crystal & space group & theory & remark & heat of formation [eV atom⁻¹] \\
\hline
GaAlBAs$_{3}$ & Cm & DFT (LDA) & - & 0.0 \\
Ni$_{3}$GaBi & P$\bar{6}$m2 & DFT (LDA) & - & 0.1 \\
Ga$_{4}$P$_{3}$As & R$\bar{3}$m & DFT-PBEsol & - & -0.1 \\
HfMn$_{5}$O$_{6}$ & P$\bar{6}$ & DFT-PBEsol & not the ground state & -1.5 \\
PdAu & Pm$\bar{3}$m & MACE-MPA-0 (machine-learned potential) & - & -0.1 \\
Mn5CoO8 & C2/m & PBE+U & - & -1.8 \\
Zr$_{2}$Co$_{2}$PSb & R3m & PET-OMat-S (machine-learned potential) & - & -0.8 \\
CdHgZnSe$_{3}$ & Imm2 & LAK & doubtful: it includes the strain energy of another functional's geometry & -0.6 \\
PdCo & R-3m & PET-OMat-S (machine-learned potential) & not the ground state & 0.1 \\
LiInNCl & R3m & PET-OMat-S+D3(BJ) (machine-learned potential) & - & -0.8 \\
Na$_{2}$TaNbO$_{6}$ & Pmm2 & MACE-MPA-0 (machine-learned potential) & - & -2.7 \\
Cd$_{3}$S$_{2}$Se & Imm2 & revPBE+D3 & - & -0.7 \\